First-principles data

- pristine iridium (111) substrate, surface Ir atom (bonded to H and 9 Ir, and to P of the adsorbate; 0.2 Å above the adsorbate-free surface's top heavy atom) beside reacted PH3 (split into PH2 (on Ir) and H (on Ir)), surface concentration Γ = 0.98 nm⁻²: RPBE ΔSCF on r2SCAN+rVV10 geometries (remark: its lab check passed, but had no case like this; other products may be lower) E_B(Ir 4f7/2) (E_F = 0, calibrated to one experimental line) 60.63 eV, Ir 4f7/2 binding energy shift relative to the substrate peak -0.18 eV
- gaseous (1,3-cyclohexadiene)(methylcyclopentadienyl)iridium (Ir(MeCp)(chd)), Ir atom (bonded to 9 C), isolated gas-phase molecule: r2SCAN ΔSCF on r2SCAN+rVV10 geometries (remark: its lab check passed, but lacked some of these elements; its calibration, in a metal, may not carry over; less sure for a transition metal in a compound) vacuum-referenced Ir 4f7/2 core-level binding energy calibrated against one experimental peak 66.66 eV